Calculated properties

| formula | symmetry | functional | remark | result | measured |
|---|---|---|---|---|---|
| ferroelectric orthorhombic hafnium(IV) oxide | - | SCAN | doubtful: it includes the strain energy of another functional's geometry | formation energy -3.90 eV per atom | HfO2 (phase not stated): formation enthalpy = -266 kcal/mol, or -3.84 eV/atom (298 K) |
| rhombohedral YInN2 | R-3m | DFT (PBEsol) | - | mass per unit volume 7.192 g/cm³; average nearest-neighbor distance ⟨dNN⟩ 2.374 angstrom; length of lattice vector a 3.407 angstrom; c 15.96 angstrom; average distance from the Y site to its 6 nearest neighbors 2.377 angstrom | - |